Computed values

PET-OMAD-S (machine-learned potential) gives RhAgCu₄ (P4/mmm) an elastic stiffness constant C44 of 92.51 GPa, a Poisson's ratio (Hill) of 0.375, a longitudinal sound velocity v_l (polycrystalline) of 4.628 km/s, a speed of sound (shear waves, polycrystal) of 2.071 km/s and a θ_D from elastic constants of 298.7 K.

PET-OMat-S (machine-learned potential) gives Ru₂IrNi₂Al₅ (P4mm) an elastic stiffness constant C44 of 112.1 GPa, a Poisson's ratio (Hill) of 0.271, a longitudinal sound velocity v_l (polycrystalline) of 6.204 km/s, a speed of sound (shear waves, polycrystal) of 3.478 km/s and a θ_D from elastic constants of 490.0 K.

MACE-MPA-0 (machine-learned potential) predicts that CdGaAsTe (R3m) has an elastic stiffness constant C44 of 17.19 GPa, a Poisson's ratio (Hill) of 0.311, a longitudinal sound velocity v_l (polycrystalline) of 3.583 km/s, a speed of sound (shear waves, polycrystal) of 1.875 km/s and a θ_D from elastic constants of 201.1 K.

MACE-MPA-0 (machine-learned potential) predicts that BaFeAsO6 (P312) (remark: not the ground state) has an elastic stiffness constant C44 of 32.26 GPa, a Poisson's ratio (Hill) of 0.300, a longitudinal sound velocity v_l (polycrystalline) of 5.106 km/s, a speed of sound (shear waves, polycrystal) of 2.727 km/s and a θ_D from elastic constants of 371.8 K.

PET-MAD-S 1.6 (machine-learned potential) gives SrGa₂SiN₄ (I4̄2m) an elastic stiffness constant C44 of 119.9 GPa, a Poisson's ratio (Hill) of 0.281, a longitudinal sound velocity v_l (polycrystalline) of 6.923 km/s, a speed of sound (shear waves, polycrystal) of 3.822 km/s and a θ_D from elastic constants of 551.4 K.

GGA-PBEsol gives ZnIn₄As₄Se (R3m) an elastic stiffness constant C44 of 22.66 GPa, a Poisson's ratio (Hill) of 0.301, a longitudinal sound velocity v_l (polycrystalline) of 4.038 km/s, a speed of sound (shear waves, polycrystal) of 2.155 km/s and a θ_D from elastic constants of 238.4 K.

MACE-MPA-0+D3(BJ) (machine-learned potential) gives ScGaWO6 (P-31c) an elastic stiffness constant C44 of 80.67 GPa, a Poisson's ratio (Hill) of 0.303, a longitudinal sound velocity v_l (polycrystalline) of 6.669 km/s, a speed of sound (shear waves, polycrystal) of 3.546 km/s and a θ_D from elastic constants of 528.2 K.

DFT-LDA predicts that Pb₂P₂Te₅ (P3̄m1) has an elastic stiffness constant C44 of 51.18 GPa and a Poisson's ratio (Hill) of 0.236.

SevenNet-0 (machine-learned potential) predicts that In4Bi3Se (I-42m) has an elastic stiffness constant C44 of 9.07 GPa, a highest zone-center phonon frequency of the computed cell of 135.2 1/cm, a Poisson's ratio (Hill) of 0.387, a longitudinal sound velocity v_l (polycrystalline) of 2.621 km/s, a speed of sound (shear waves, polycrystal) of 1.126 km/s and a θ_D from elastic constants of 112.3 K.

SevenNet-0 (machine-learned potential) gives ZrAlC2 (P4/mmm) an elastic stiffness constant C44 of 104.2 GPa, a Poisson's ratio (Hill) of 0.260, a longitudinal sound velocity v_l (polycrystalline) of 8.243 km/s, a speed of sound (shear waves, polycrystal) of 4.698 km/s and a θ_D from elastic constants of 678.7 K.

PET-MAD-S 1.6 (machine-learned potential) predicts that Ba₂Mg (I4/mmm) has an elastic stiffness constant C44 of 10.00 GPa, a Poisson's ratio (Hill) of 0.213, a longitudinal sound velocity v_l (polycrystalline) of 2.627 km/s, a speed of sound (shear waves, polycrystal) of 1.586 km/s and a θ_D from elastic constants of 142.0 K.

MACE-MPA-0 (machine-learned potential) predicts that Zr6BSi2 (P-62m) has an elastic stiffness constant C44 of 95.38 GPa, a Poisson's ratio (Hill) of 0.248, a longitudinal sound velocity v_l (polycrystalline) of 6.070 km/s, a speed of sound (shear waves, polycrystal) of 3.515 km/s and a θ_D from elastic constants of 439.9 K.

PET-OMAD-S (machine-learned potential) predicts that Cd₃HgS₃Te (P3m1) has an elastic stiffness constant C44 of 12.08 GPa, a Poisson's ratio (Hill) of 0.375, a longitudinal sound velocity v_l (polycrystalline) of 3.520 km/s, a speed of sound (shear waves, polycrystal) of 1.575 km/s and a θ_D from elastic constants of 176.2 K.

SevenNet-l3i5 (machine-learned potential) gives AuCoS2 (R-3m) an elastic stiffness constant C44 of 24.43 GPa, a Poisson's ratio (Hill) of 0.338, a longitudinal sound velocity v_l (polycrystalline) of 4.190 km/s, a speed of sound (shear waves, polycrystal) of 2.073 km/s and a θ_D from elastic constants of 267.7 K.

PET-OMat-S+D3(BJ) (machine-learned potential) predicts that In₅PSb₄ (I4̄) has an elastic stiffness constant C44 of 29.02 GPa, a Poisson's ratio (Hill) of 0.305, a Vickers hardness H_V from an empirical formula of 3.054 GPa, a longitudinal sound velocity v_l (polycrystalline) of 3.619 km/s, a speed of sound (shear waves, polycrystal) of 1.915 km/s and a θ_D from elastic constants of 198.9 K.

PET-OMAD-S (machine-learned potential) predicts that Ba₄BiTe₂I (I4/mmm) has an elastic stiffness constant C44 of 7.31 GPa, a Poisson's ratio (Hill) of 0.279, a longitudinal sound velocity v_l (polycrystalline) of 2.837 km/s, a speed of sound (shear waves, polycrystal) of 1.572 km/s and a θ_D from elastic constants of 148.6 K.

PET-MAD-S 1.6+D3(BJ) (machine-learned potential) predicts that CsSrTlCl₆ (P312) has an elastic stiffness constant C44 of 6.58 GPa, a Poisson's ratio (Hill) of 0.376, a longitudinal sound velocity v_l (polycrystalline) of 2.383 km/s, a speed of sound (shear waves, polycrystal) of 1.063 km/s and a θ_D from elastic constants of 107.0 K.

MACE-MPA-0 (machine-learned potential) predicts that ScPt₂Zn (I4/mmm) has an elastic stiffness constant C44 of 85.89 GPa, a Poisson's ratio (Hill) of 0.341, a longitudinal sound velocity v_l (polycrystalline) of 4.345 km/s, a speed of sound (shear waves, polycrystal) of 2.135 km/s and a θ_D from elastic constants of 282.9 K.

GFN1-xTB (tight binding) predicts that Ti₇Au (P4/mmm) has an elastic stiffness constant C44 of 70.71 GPa, a Poisson's ratio (Hill) of 0.319, a longitudinal sound velocity v_l (polycrystalline) of 5.992 km/s, a speed of sound (shear waves, polycrystal) of 3.087 km/s and a θ_D from elastic constants of 399.3 K.

PET-OMAD-S (machine-learned potential) gives Mo3IrAgAl3 (P3m1) an elastic stiffness constant C44 of 44.53 GPa, a Poisson's ratio (Hill) of 0.343, a longitudinal sound velocity v_l (polycrystalline) of 5.260 km/s, a speed of sound (shear waves, polycrystal) of 2.570 km/s and a θ_D from elastic constants of 339.8 K.

PET-MAD-S 1.6 (machine-learned potential) predicts that B₂Al₃P₂As₃ (R3m) has an elastic stiffness constant C44 of 53.14 GPa, a Poisson's ratio (Hill) of 0.229, a Vickers hardness H_V from an empirical formula of 9.125 GPa, a longitudinal sound velocity v_l (polycrystalline) of 6.951 km/s, a speed of sound (shear waves, polycrystal) of 4.123 km/s and a θ_D from elastic constants of 517.0 K.

PET-OMAD-S (machine-learned potential) gives BaMg₂SbBi (P3m1) an elastic stiffness constant C44 of 25.14 GPa, a Poisson's ratio (Hill) of 0.245, a longitudinal sound velocity v_l (polycrystalline) of 3.504 km/s, a speed of sound (shear waves, polycrystal) of 2.035 km/s and a θ_D from elastic constants of 210.7 K.

DFT-LDA gives Al₂NP (R3m) an elastic stiffness constant C44 of 49.38 GPa, a Poisson's ratio (Hill) of 0.297, a Vickers hardness H_V from an empirical formula of 8.254 GPa, a longitudinal sound velocity v_l (polycrystalline) of 8.225 km/s, a speed of sound (shear waves, polycrystal) of 4.419 km/s and a θ_D from elastic constants of 600.0 K.

GGA-PBEsol gives K₄SeTe (R3̄m) an elastic stiffness constant C44 of 8.24 GPa, a highest zone-center phonon frequency of the computed cell of 125.7 1/cm, a Poisson's ratio (Hill) of 0.291, a longitudinal sound velocity v_l (polycrystalline) of 3.220 km/s, a speed of sound (shear waves, polycrystal) of 1.748 km/s and a θ_D from elastic constants of 169.2 K.